Relaxed structures from a DFT study of Y on Mg's site in MgZnO2 (Pmc21)

They can include metastable forms and reference structures, such as a clean host or a free molecule. Learned potentials proposed many of the starting structures, and made any amorphous part.

A periodic cell (Mg15O32YZn16, charge +1), relaxed in r2SCAN with forces of up to 0.32 eV/Å left:
64
Lattice="-6.5291 5.614 5.1527 -6.5291 5.614 -5.1527 -6.5291 -5.614 5.1527" pbc="T T T"
Mg -6.526 4.58 -2.488
O -8.19 3.731 -1.976
O -4.862 3.73 -1.976
O -9.817 6.517 -1.962
Mg -9.701 0.963 -0.004
Mg -6.527 0.956 -0.009
Mg -3.352 0.962 -0.004
Zn -8.169 3.741 0.003
Zn -4.884 3.74 0.004
Zn -11.368 3.834 -0.016
Mg -13.055 6.551 0.017
Mg -9.784 6.567 0
Zn -11.383 9.287 -0.015
Y -13.052 0.968 0.095
O -6.526 4.721 0.517
O -8.117 1.877 0.608
O -4.935 1.876 0.607
O -11.244 1.967 0.647
O -13.054 4.663 0.599
O -9.758 4.723 0.627
O -11.415 7.438 0.598
O -13.053 10.13 0.681
Mg -6.526 4.627 2.478
Mg -9.788 -0.959 2.566
Mg -3.265 -0.959 2.566
Mg -6.526 -0.95 2.582
Zn -8.14 1.864 2.588
Zn -4.915 1.863 2.587
Mg -16.335 4.671 2.591
Mg -13.055 4.661 2.576
Mg -9.775 4.671 2.591
Zn -14.692 7.473 2.578
Zn -11.421 7.472 2.578
Zn -14.763 1.908 2.653
Zn -11.348 1.909 2.653
O -13.055 0.924 3.037
O -8.155 -1.873 3.158
O -4.898 -1.872 3.159
O -9.765 0.903 3.191
O -6.527 0.909 3.205
O -14.694 3.781 3.177
O -11.416 3.782 3.178
O -8.14 3.758 3.162
O -4.912 3.757 3.161
O -16.34 6.542 3.187
O -13.056 6.532 3.174
O -9.772 6.543 3.187
Zn -8.21 -1.78 5.136
Mg -13.055 0.974 5.067
Zn -8.195 3.672 5.138
Mg -9.798 0.952 5.153
Zn -14.681 3.775 5.16
Zn -11.428 3.774 5.16
O -14.677 1.876 5.686
O -11.434 1.876 5.687
O -16.337 4.706 5.747
O -9.771 4.706 5.746
O -8.336 -3.648 5.799
O -9.822 -0.893 5.779
O -8.167 1.823 5.75
O -13.054 4.708 5.767
Zn -14.72 1.888 7.658
Zn -11.392 1.889 7.659
O -13.055 0.906 8.225

A periodic cell (Mg39O80YZn40, charge +1), relaxed in r2SCAN:
160
Lattice="13.0582 0 0 6.5291 5.614 -10.3053 6.5291 11.228 5.1527" pbc="T T T"
Mg 9.804 4.645 -7.729
Mg 16.315 4.643 -7.73
Mg 13.059 4.651 -7.74
Zn 8.245 7.523 -7.651
Zn 11.448 7.493 -7.723
Zn 14.671 7.488 -7.72
Mg 9.808 10.292 -7.732
Mg 13.057 10.279 -7.734
Mg 16.304 10.291 -7.733
Mg 19.584 10.286 -7.727
Mg 6.53 4.558 -7.648
Zn 17.874 7.519 -7.647
O 6.531 6.521 -7.283
O 9.823 6.513 -7.113
O 13.058 6.516 -7.121
O 16.295 6.51 -7.111
O 11.426 9.37 -7.142
O 14.686 9.368 -7.142
O 17.946 9.394 -7.142
O 21.224 9.395 -7.142
O 13.053 12.15 -7.123
O 16.311 12.156 -7.127
O 19.581 12.155 -7.136
O 22.852 12.157 -7.127
Zn 11.435 3.747 -5.173
Zn 14.69 3.747 -5.174
Mg 6.53 6.56 -5.237
Mg 13.059 6.559 -5.151
Zn 11.428 9.351 -5.15
Mg 13.057 12.162 -5.152
Mg 16.331 12.159 -5.156
Mg 19.585 12.188 -5.162
Mg 22.84 12.16 -5.157
Zn 14.74 14.896 -5.159
Zn 24.435 14.896 -5.162
Zn 17.954 14.967 -5.157
Zn 21.216 14.967 -5.157
Zn 4.877 3.726 -5.137
Zn 8.187 3.726 -5.133
Mg 9.812 6.555 -5.14
Mg 16.306 6.554 -5.138
Zn 8.157 9.362 -5.143
Zn 14.682 9.351 -5.15
Zn 17.951 9.362 -5.143
O 6.531 4.697 -4.608
O 8.153 7.457 -4.621
O 11.433 7.469 -4.563
O 14.684 7.469 -4.563
O 17.966 7.457 -4.621
O 9.792 10.293 -4.555
O 16.319 10.293 -4.555
O 19.584 10.313 -4.564
O 11.415 13.046 -4.561
O 14.699 13.046 -4.559
O 17.95 13.088 -4.576
O 21.221 13.088 -4.577
O 16.309 15.937 -4.554
O 19.586 15.924 -4.56
O 22.864 15.934 -4.554
O 9.809 4.685 -4.544
O 13.062 4.685 -4.549
O 16.314 4.684 -4.543
O 13.056 10.297 -4.544
O 13.058 15.753 -4.479
Zn 4.909 1.865 -2.584
Zn 8.159 1.864 -2.582
Zn 11.389 1.879 -2.634
Zn 14.736 1.882 -2.633
Mg 6.53 4.658 -2.618
Mg 9.794 4.656 -2.577
Mg 13.059 4.652 -2.583
Mg 16.326 4.657 -2.577
Zn 8.153 7.467 -2.617
Zn 11.43 7.481 -2.577
Zn 14.68 7.481 -2.576
Zn 17.964 7.468 -2.616
Mg 9.797 10.253 -2.587
Mg 13.058 10.259 -2.574
Mg 16.319 10.254 -2.586
Mg 19.588 10.264 -2.591
Zn 11.419 13.062 -2.573
Zn 14.699 13.065 -2.571
Zn 17.957 13.083 -2.587
Zn 21.221 13.083 -2.587
O 4.903 3.749 -2.004
O 8.157 3.749 -2.006
O 11.429 3.736 -1.986
O 14.69 3.738 -1.986
O 6.529 6.522 -1.999
O 9.787 6.53 -1.992
O 13.056 6.515 -1.969
O 16.327 6.532 -1.993
O 8.161 9.346 -2.023
O 17.956 9.347 -2.023
O 11.427 9.358 -1.986
O 14.69 9.358 -1.986
O 9.786 12.122 -1.985
O 13.059 12.134 -1.972
O 16.333 12.123 -1.985
O 19.589 12.135 -1.995
O 11.396 14.946 -1.974
O 14.722 14.948 -1.972
O 17.962 14.967 -2.004
O 21.215 14.967 -2.004
Mg 3.359 0.959 -0.01
Mg 6.531 0.951 -0.009
Mg 9.702 0.958 -0.008
Zn 4.918 3.759 -0.008
Zn 8.141 3.758 -0.012
Zn 11.372 3.835 -0.011
Zn 14.746 3.839 -0.011
Mg 6.529 6.582 -0.024
Mg 9.777 6.602 -0.018
Mg 13.057 6.572 0.002
Mg 16.339 6.604 -0.019
Zn 8.169 9.362 -0.037
Zn 11.431 9.356 0.003
Zn 14.694 9.356 0.003
Zn 17.953 9.364 -0.037
Mg 9.799 12.17 -0.021
Mg 13.062 12.172 -0.001
Mg 16.324 12.171 -0.021
Mg 19.591 12.185 -0.03
Y 13.062 0.965 0.111
O 4.939 1.884 0.594
O 8.123 1.883 0.595
O 1.804 1.958 0.639
O 11.258 1.955 0.641
O 3.304 4.74 0.6
O 6.53 4.72 0.601
O 9.756 4.737 0.599
O 13.058 4.677 0.597
O 8.15 7.494 0.581
O 11.422 7.47 0.583
O 14.693 7.47 0.583
O 17.967 7.495 0.58
O 9.791 10.306 0.597
O 13.061 10.303 0.604
O 16.331 10.307 0.597
O 19.59 10.311 0.554
O 11.426 13.072 0.586
O 14.698 13.072 0.587
O 17.956 13.085 0.56
O 21.226 13.085 0.56
Mg 6.53 10.23 2.503
Zn 4.895 7.48 2.566
Zn 8.15 7.481 2.567
Zn 11.414 7.486 2.573
Zn 14.688 7.487 2.573
Mg 9.79 10.268 2.565
Mg 13.058 10.263 2.574
Mg 16.326 10.267 2.566
O 19.591 12.129 3.105
O 8.152 9.374 3.169
O 11.419 9.37 3.162
O 14.697 9.37 3.162
O 17.964 9.374 3.167
O 9.792 12.142 3.181
O 13.062 12.137 3.175
O 16.331 12.14 3.183

A periodic cell (Mg15O32YZn16, charge +1), relaxed in HSE06 with forces of up to 0.13 eV/Å left:
64
Lattice="-6.5291 5.614 5.1527 -6.5291 5.614 -5.1527 -6.5291 -5.614 5.1527" pbc="T T T"
Mg -6.526 4.58 -2.493
O -8.187 3.73 -1.976
O -4.865 3.73 -1.976
O -9.815 6.522 -1.964
Mg -9.705 0.964 -0.005
Mg -6.526 0.958 -0.007
Mg -3.347 0.965 -0.005
Zn -8.168 3.737 0.003
Zn -4.884 3.737 0.003
Zn -11.372 3.828 -0.015
Mg -13.055 6.553 0.019
Mg -9.783 6.566 0
Zn -11.384 9.287 -0.01
Y -13.054 0.961 0.092
O -6.526 4.721 0.519
O -8.12 1.874 0.609
O -4.932 1.874 0.61
O -11.264 1.954 0.64
O -13.055 4.663 0.597
O -9.76 4.719 0.624
O -11.413 7.439 0.6
O -13.055 10.15 0.672
Mg -6.526 4.63 2.483
Mg -9.79 -0.956 2.568
Mg -6.526 -0.951 2.584
Mg -3.262 -0.956 2.568
Zn -14.763 1.913 2.649
Zn -11.348 1.913 2.649
Zn -8.135 1.864 2.589
Zn -4.917 1.864 2.589
Mg -16.336 4.67 2.59
Mg -13.055 4.661 2.575
Mg -9.774 4.67 2.59
Zn -14.691 7.469 2.579
Zn -11.419 7.469 2.579
O -13.055 0.924 3.028
O -8.157 -1.873 3.159
O -4.895 -1.873 3.159
O -9.766 0.908 3.188
O -6.526 0.907 3.206
O -14.695 3.783 3.178
O -11.415 3.783 3.178
O -8.139 3.758 3.166
O -4.912 3.758 3.166
O -16.341 6.541 3.184
O -13.055 6.53 3.174
O -9.769 6.541 3.184
Zn -8.21 -1.785 5.138
Mg -13.055 0.974 5.068
Zn -8.197 3.674 5.142
Mg -9.798 0.952 5.153
Zn -14.683 3.778 5.16
Zn -11.428 3.778 5.16
O -14.677 1.877 5.686
O -11.434 1.878 5.686
O -16.338 4.709 5.747
O -9.772 4.71 5.747
O -8.317 -3.659 5.793
O -9.822 -0.894 5.776
O -8.168 1.825 5.753
O -13.055 4.709 5.767
Zn -14.717 1.887 7.659
Zn -11.394 1.887 7.659
O -13.055 0.908 8.247

A periodic cell (Mg15O32YZn16, net moment 1 μB), relaxed in HSE06 with forces of up to 0.12 eV/Å left:
64
Lattice="-6.5291 5.614 5.1527 -6.5291 5.614 -5.1527 -6.5291 -5.614 5.1527" pbc="T T T"
Mg -6.526 4.577 -2.493
O -8.187 3.728 -1.976
O -4.864 3.728 -1.976
O -9.816 6.517 -1.963
Mg -9.708 0.966 -0.005
Mg -6.526 0.96 -0.008
Mg -3.345 0.966 -0.005
Zn -8.169 3.74 0.003
Zn -4.883 3.741 0.003
Zn -11.374 3.831 -0.015
Mg -13.055 6.556 0.018
Mg -9.783 6.567 0
Zn -11.384 9.293 -0.012
Y -13.052 0.959 0.106
O -6.526 4.724 0.52
O -8.121 1.875 0.606
O -4.932 1.876 0.606
O -11.271 1.954 0.637
O -13.055 4.67 0.601
O -9.76 4.724 0.625
O -11.413 7.441 0.596
O -13.055 10.154 0.674
Mg -6.526 4.631 2.483
Mg -9.79 -0.958 2.568
Mg -6.526 -0.952 2.581
Mg -3.262 -0.958 2.568
Zn -14.762 1.91 2.648
Zn -11.349 1.91 2.648
Zn -8.136 1.861 2.588
Zn -4.917 1.861 2.588
Mg -16.337 4.669 2.589
Mg -13.055 4.66 2.577
Mg -9.774 4.669 2.589
Zn -14.692 7.466 2.577
Zn -11.418 7.466 2.577
O -13.056 0.918 3.032
O -8.156 -1.872 3.158
O -4.896 -1.872 3.158
O -9.766 0.903 3.19
O -6.526 0.903 3.206
O -14.696 3.782 3.177
O -11.414 3.782 3.178
O -8.139 3.756 3.162
O -4.913 3.756 3.162
O -16.34 6.537 3.186
O -13.055 6.528 3.176
O -9.771 6.537 3.186
Zn -8.207 -1.782 5.138
Mg -13.055 0.974 5.067
Zn -8.197 3.678 5.141
Mg -9.798 0.953 5.152
Zn -14.683 3.779 5.16
Zn -11.427 3.779 5.161
O -8.168 1.827 5.749
O -14.676 1.877 5.685
O -11.434 1.877 5.685
O -16.338 4.714 5.749
O -9.772 4.714 5.749
O -8.311 -3.66 5.789
O -9.821 -0.89 5.777
O -13.055 4.715 5.766
Zn -14.715 1.885 7.66
Zn -11.395 1.885 7.661
O -13.055 0.903 8.257

A periodic cell (Mg15O32YZn16, charge +1), relaxed in DD-RSH-CAM with forces of up to 0.12 eV/Å left:
64
Lattice="-6.5291 5.614 5.1527 -6.5291 5.614 -5.1527 -6.5291 -5.614 5.1527" pbc="T T T"
Mg -6.526 4.587 -2.497
O -8.183 3.736 -1.98
O -4.869 3.736 -1.98
O -9.813 6.525 -1.959
Mg -9.708 0.958 -0.004
Mg -6.526 0.951 -0.005
Mg -3.345 0.959 -0.004
Zn -8.166 3.737 0.002
Zn -4.886 3.737 0.002
Zn -11.372 3.826 -0.013
Mg -13.055 6.547 0.016
Mg -9.784 6.557 -0.001
Zn -11.384 9.283 -0.009
Y -13.054 0.952 0.09
O -6.526 4.717 0.532
O -11.271 1.945 0.636
O -8.123 1.867 0.602
O -4.93 1.867 0.602
O -13.055 4.664 0.601
O -9.76 4.718 0.626
O -11.412 7.431 0.595
O -13.056 10.149 0.673
Mg -6.526 4.638 2.49
Mg -9.793 -0.947 2.57
Mg -6.526 -0.944 2.584
Mg -3.259 -0.947 2.57
Zn -14.762 1.916 2.649
Zn -11.349 1.915 2.648
Zn -8.136 1.862 2.586
Zn -4.916 1.862 2.587
Mg -16.337 4.678 2.588
Mg -13.055 4.668 2.576
Mg -9.774 4.679 2.588
Zn -14.69 7.469 2.579
Zn -11.42 7.469 2.579
O -13.055 0.925 3.037
O -8.159 -1.865 3.155
O -4.893 -1.865 3.155
O -9.768 0.911 3.193
O -6.526 0.908 3.208
O -14.697 3.789 3.174
O -11.414 3.789 3.174
O -8.141 3.761 3.162
O -4.911 3.762 3.162
O -16.34 6.543 3.189
O -13.055 6.531 3.18
O -9.77 6.543 3.189
Zn -8.21 -1.787 5.14
Mg -13.055 0.964 5.076
Zn -8.198 3.669 5.144
Mg -9.797 0.943 5.152
Zn -14.682 3.778 5.158
Zn -11.428 3.778 5.158
O -8.169 1.818 5.748
O -14.679 1.872 5.68
O -11.431 1.872 5.68
O -8.311 -3.668 5.789
O -9.822 -0.895 5.779
O -16.338 4.708 5.752
O -13.055 4.709 5.771
O -9.773 4.709 5.752
Zn -14.718 1.891 7.657
Zn -11.392 1.891 7.656
O -13.055 0.913 8.252

A periodic cell (Mg15O32YZn16, net moment 1 μB), relaxed in DD-RSH-CAM with forces of up to 0.20 eV/Å left:
64
Lattice="-6.5291 5.614 5.1527 -6.5291 5.614 -5.1527 -6.5291 -5.614 5.1527" pbc="T T T"
Mg -6.526 4.589 -2.495
O -8.183 3.735 -1.98
O -4.869 3.734 -1.98
O -9.814 6.523 -1.958
Mg -9.713 0.958 -0.003
Mg -6.526 0.953 -0.006
Mg -3.34 0.958 -0.003
Zn -8.168 3.739 0.004
Zn -4.884 3.74 0.004
Zn -11.373 3.827 -0.013
Mg -13.055 6.547 0.015
Mg -9.784 6.555 -0.001
Zn -11.385 9.288 -0.01
Y -13.052 0.944 0.105
O -6.526 4.716 0.535
O -11.282 1.942 0.631
O -8.125 1.867 0.597
O -4.928 1.867 0.597
O -13.055 4.67 0.605
O -9.761 4.72 0.627
O -11.412 7.433 0.59
O -13.055 10.154 0.676
Mg -6.526 4.643 2.494
Mg -9.795 -0.947 2.569
Mg -6.526 -0.944 2.581
Mg -3.258 -0.947 2.569
Zn -14.762 1.914 2.647
Zn -11.349 1.914 2.646
Zn -8.137 1.86 2.584
Zn -4.915 1.86 2.584
Mg -13.055 4.669 2.577
Mg -9.774 4.68 2.587
Zn -14.691 7.468 2.575
Zn -11.419 7.468 2.575
O -13.055 0.924 3.044
O -8.16 -1.864 3.153
O -4.893 -1.863 3.153
O -9.768 0.909 3.195
O -6.526 0.907 3.208
O -14.698 3.789 3.173
O -11.412 3.789 3.174
O -8.142 3.759 3.158
O -4.911 3.759 3.158
O -16.338 6.541 3.191
O -13.055 6.531 3.181
O -9.772 6.541 3.191
Zn -8.208 -1.787 5.14
Mg -13.055 0.96 5.079
Zn -8.196 3.674 5.143
Mg -9.798 0.941 5.152
Zn -14.682 3.779 5.159
Zn -11.428 3.779 5.159
O -8.169 1.819 5.743
O -14.679 1.872 5.676
O -11.431 1.872 5.677
O -8.3 -3.672 5.783
O -9.82 -0.894 5.78
O -16.338 4.71 5.753
O -13.055 4.714 5.771
O -9.772 4.711 5.753
Mg -9.808 -0.934 7.74
Zn -14.718 1.888 7.656
Zn -11.393 1.888 7.657
O -13.055 0.913 8.265
